NaFe2O4 (space group P2/m, monoclinic) was studied in DFT-r2SCAN, where its mean atomic volume equals 11.5 A^3/atom.
Ni3PbSbS2 (space group R-3m, rhombohedral) was studied in DFT-r2SCAN, where its mean atomic volume equals 17.7 A^3/atom.
Within DFT-PBE, PbLa4I5 (space group C2/m, monoclinic) is found to have a mean atomic volume of 41.6 A^3/atom.
Within r²SCAN+U, ScMoO3(PO4) (space group R3, rhombohedral) is found to have a mean atomic volume of 17.6 A^3/atom.